Calculated properties

Compound & Space group & Case & Theory & Remark & Result \\
\hline
zinc-blende GaAs & F-43m & N on As's site next to interstitial H, charge +1, C3v symmetry, local vibrational mode: the 3rd highest of 4, 2-fold degenerate & r²SCAN & - & harmonic vibrational frequency 429 cm^-1; harmonic frequency calculated in the 64-atom host supercell with one k-point 430 cm^-1; harmonic LVM frequency ω after D-for-H substitution at the defect 412 cm^-1; harmonic LVM frequency (defect nitrogen as ¹⁵N instead of ¹⁴N) 417 cm^-1 \\
free pair of neutral gallium and antimony atoms & - & lowest electronic state found, classical scattering by the repulsive part of the potential, by centre-of-mass energy & scalar-relativistic r2SCAN & not checked against measurements & cross section for momentum transfer at an energy of 100 eV 4.46 Å²; cross section for momentum transfer at an energy of 300 eV 2.88 Å²; cross section for momentum transfer at an energy of 1000 eV 1.62 Å²; cross section for momentum transfer at an energy of 3000 eV 0.849 Å² \\
Ge–Si bond cleavage in GeF$_3$-SiH$_3$ (a cluster model of SiGe) by F⁻ in aqueous solution & - & 3 further explicit waters, etchant at 1 mol/L, associative path & r2SCAN-D4/SMD//B3LYP-D4 & this method missed its lab check; no saddle was found, so a constrained structure stands in for it; in ωB97M-V/SMD it lies below a neighboring minimum, so is no barrier from that side & ΔG$_{TS1}$ relative to the sum of the isolated reactants (Ge–F bond making, T = 25 °C) 31.9 kJ/mol \\
gas-phase DEA reaction ZnBr$_2$ + e⁻ → ZnBr + Br⁻ & - & - & r2SCAN-D4//ωB97X-D3(BJ) & not checked against measurements & reaction threshold energy from thermochemistry at 0 K 0.50 eV \\
a shorted capacitor of polar (Pca21) Hf0.5Zr0.5O2 (111) between Ru(0001) electrodes & - & 6 cation planes thick, ordered alloy, hcp Ru strained to fit the film, abrupt single-domain model, polarization counted from cubic fluorite, with 1/4 O added for each outermost cation at its top interface, at the top electrode & PBEsol with a finer k-mesh on r2SCAN+rVV10 geometries & the same calculation in r2SCAN+rVV10 missed its lab check; includes any change in the interface's bonding & ferroelectric modulation of the electron barrier height (polarisation away from minus towards the electrode) -0.06 eV \\
methylated amorphous SiO$_2$ with 2.8 Si-CH$_3$/nm² and 1.4 OH/nm² (model of SiOCH) & - & reaction O-H* + SiMe2(NMe2)2 → O-SiMe2(NMe2)* + HNMe2 (SiMe2(NMe2)2 = bis(dimethylamino)dimethylsilane), 1.45 nm² cell & r2SCAN+rVV10 & this method missed its lab check on barriers; one patch of a glass that a learned potential made; the slab may have a lower form & reaction barrier from the adsorbed state 0.56 eV; apparent activation energy relative to the separated reactants -0.36 eV \\
amorphous indium gallium zinc oxide with an atomic ratio of In:Ga:Zn = 1:1:4 & - & O atom (neighbours Ga at 1.82 Å (which has 4 O), Zn at 1.88 Å (4 O), In at 2.21 Å (6 O)), defect-free, quenched sample 2, 1 eV broadening, energy scale calibrated to ZnO's measured peak & r2SCAN with a full core hole & not checked against measurements; a learned potential made the glass & O K-edge XAS peak cross-section (1st of 2 peaks) 1.15 Mb; cross section at the 2nd of 2 maxima in the O K-edge NEXAFS 0.41 Mb \\
the reaction CH3* + O* → CH2* + OH* on Mo(110) & - & - & harmonic transition-state theory on optB88-vdW//rev-vdW-DF2 & the same calculation in rev-vdW-DF2 missed its lab check on barriers & log10 of the forward rate coefficient in s⁻¹ per surface site at 200 °C, for unit coverages of the reactants -1.3; log10 of the forward rate coefficient in s⁻¹ per surface site at 300 °C, for unit coverages of the reactants 1.2; log10 of the forward rate coefficient in s⁻¹ per surface site at 400 °C, for unit coverages of the reactants 3.0; log10 of the backward rate constant in site⁻¹ s⁻¹ at 300 °C and unit coverages 8.2 \\